Task: estimate the hybrid DFT (HSE06) result for a nitrogen–gallium divacancy (VN–VGa) in wurtzite gallium mononitride (charge +1, spin 1/2, about C1 symmetry, nucleus: Ga with 4 N at 1.93 to 1.96 Å, 1.93 Å from the atom with the most spin) (remark: the isotropic part lacks core polarization).
Answer: gallium-69 hyperfine parameter along the principal axis of weakest coupling -97.1 MHz, gallium-69 hyperfine parameter along the principal axis of second-strongest coupling -99.4 MHz and ⁶⁹Ga A-tensor eigenvalue of largest magnitude -100 MHz